compound & symmetry & system & method & remark & result & experimental value \\
\hline
BaTe3 & P-421m & - & r2SCAN meta-GGA & - & modulus of elasticity in shear 17 GPa; Young's modulus of elasticity 42 GPa & - \\
HfTa2C2 & Immm & - & r2SCAN meta-GGA & - & density ρ 13.70 g/cc; formation energy ΔEcp relative to the most competing phases 86 meV/atom; atomisation energy per atom 8.27 eV/atom; DOS at the Fermi level 0.28 per eV per atom & - \\
NiAlSi & F-43m & - & isotropic Eliashberg theory in PBEsol & - & Tc (isotropic Migdal–Eliashberg) 0.1 K & - \\
Cd4InGaAs2S4 (110) & Cm & - & r²SCAN+rVV10 & - & surface energy 0.58 J/m^2 & - \\
BaCa2 & Fd-3m & - & DFT-LDA & - & dimensionless spin-fluctuation-mediated repulsion μₛ 0.32 & - \\
ScNb3N4 & Pm-3m & - & r2SCAN meta-GGA & - & calculated electronic band gap 0.00 eV & - \\
YPb3 & Pm-3m & spin-orbit: if heavy & Eliashberg theory (on r²SCAN's linear response, with PBEsol's spin-orbit correction) & - & Tc (isotropic Migdal–Eliashberg) 5.9 K; anisotropic Eliashberg Tc (r2SCAN, with any spin-orbit correction) 6.0 K; electron-phonon coupling constant 1.24; logarithmic average phonon frequency ω_log in r2SCAN, including any spin-orbit correction 6.0 meV; linear specific heat coefficient γel (r2SCAN, incl. any SOC correction) 15.05 mJ/(mol K²); clean-limit λL (r2SCAN, SOC-corrected where applicable) 56 nm & superconducting temperature = 4.72 K (L1_2) \\
KZrBi & P4/nmm & - & r2SCAN meta-GGA & the magnetic order is undecided & magnetic moment 0.00 μ_B/atom & - \\
ScTiO3 & Cc & (100) surface & r2SCAN meta-GGA & - & surface energy 1.28 J/m^2 & - \\
La2Rh5PdB4 & Pmmm & - & r2SCAN meta-GGA & - & atomic volume 13.8 Å³/atom & - \\
Ag2AuRhS4 (100) & Pbam & - & r2SCAN meta-GGA & - & surface energy 0.53 J/m^2 & - \\
ZnSi3P2 & I-4m2 & temperature: 300 & Boltzmann equation in the hybrid HSE06 & - & HSE06 lattice thermal conductivity κ_lat at 300 K, averaged over x, y and z 39.7 W/mK; phonon thermal conductivity κph in the direction where it is lowest, from the Boltzmann equation with HSE06 at 300 K 28.07 W/mK; lattice thermal conductivity anisotropy ratio κ_max/κ_min at 300 K (BTE, HSE06) 1.62; average phonon linewidth-to-frequency ratio at 300 K from the Boltzmann transport equation with HSE06 0.56 %; ratio of coherences' conductivity κC to total lattice thermal conductivity at 300 K (Boltzmann equation, HSE06) 0.21 % & - \\
MoTc4Si3 (001) & I4/mcm & - & r2SCAN meta-GGA & - & surface energy 2.23 J/m^2 & - \\
rhodium vanadate (RhVO4) & P2/c & - & Meep, on r²SCAN+U & - & wire-grid extinction ratio (ER) at λ = 365 nm 19.7 dB; wire-grid polarizer transmittance at 365 nm 69 % & - \\
Zn3BeS4 & P-43m & temperature: 300 & r2SCAN meta-GGA & - & r2SCAN Boltzmann-transport lattice thermal conductivity κl along the best-conducting direction at 300 K 18.01 W/mK; directionally averaged lattice thermal conductivity κl at 300 K for a monoisotopic composition (Peierls–Boltzmann equation, r2SCAN) 19.39 W/mK; r2SCAN BTE 4ph share of heat-carrying phonon scattering at T = 300 K 9.2 %; r2SCAN BTE mean free path Λ50 at 50% thermal conductivity accumulation at 300 K 160.0 nm; a-axis lattice thermal conductivity at 300 K (r2SCAN, phonon BTE) 18.01 W/mK; r2SCAN lattice thermal conductivity κL in the b direction at 300 K from the phonon Boltzmann equation 18.01 W/mK & - \\
olivine-type NaSmGeO4 & - & - & HSE06 hybrid DFT & - & formation energy -2.52 eV/atom & - \\
Li3NiIr5Zn (101) & Amm2 & no spin & r2SCAN meta-GGA & - & surface energy 1.65 J/m^2 & - \\
cubic perovskite barium metaplumbate & - & - & HSE06 with spin-orbit coupling & - & energy gap Eg from HSE06 with spin-orbit interaction 0.00 eV; E_inv (HSE06, negative for inverted bands) 0.04 eV & - \\
Hf4CN3 & R-3m & - & r2SCAN meta-GGA & - & density ρ 13.48 g/cc; formation energy ΔEcp relative to the most competing phases 23 meV/atom; atomisation energy per atom 7.65 eV/atom; DOS at the Fermi level 0.26 per eV per atom & - \\
NbTeI3 & P2/c & - & r²SCAN+rVV10 & - & atomic volume 35.7 Å³/atom & - \\
W15Te6Se10S14 & Cm & - & r²SCAN with independent particles and HSE06's gap, at long wavelengths & - & independent-particle birefringence Δn in the long-wavelength limit 0.531; n(0) (IPA) 3.55 & - \\
KTaSi2O7 (001) & P4bm & - & r2SCAN meta-GGA & may be polar & surface energy 0.77 J/m^2 & - \\
HgBe4TeSe3 & Cm & - & r2SCAN meta-GGA & - & calculated electronic band gap 0.21 eV & - \\
Mn2Ru4N & P-3m1 & - & r2SCAN meta-GGA & - & density ρ 10.31 g/cc; formation energy ΔEcp relative to the most competing phases 47 meV/atom; atomisation energy per atom 5.38 eV/atom; DOS at the Fermi level 0.72 per eV per atom & - \\